DFT results

| Formula | Case | Functional | Remark | Result |
|---|---|---|---|---|
| gas-phase reaction RhF₆ + CH₃OH → Rh(CH₃O)F₅ + HF | - | ωB97X-D3(BJ) | spin-contaminated; a ground state's spin is unsure | Rh-O distance (new bond in the first product) 2.04 Å; Rh-O Mayer bond order (new bond in the first product) 0.51; Hirshfeld charge on the Rh in the first product 0.89 e |
| transition state of the gas-phase ligand exchange Rh(acac)(cod) + AlCl3 → Rh(cod)Cl + Al(acac)Cl2 | singlet path, step 2 of 2; acac: acetylacetonate, cod: 1,5-cyclooctadiene | ωB97X-D3(BJ) | - | Rh-O distance (bond that the reaction breaks) 2.29 Å; Rh-O Mayer bond order (bond that the reaction breaks) 0.09; Al-Cl distance (bond that the reaction breaks) 2.41 Å; Al-Cl Mayer bond order (bond that the reaction breaks) 0.52; Rh-Cl distance (bond that the reaction forms) 2.38 Å; Rh-Cl Mayer bond order (bond that the reaction forms) 0.60 |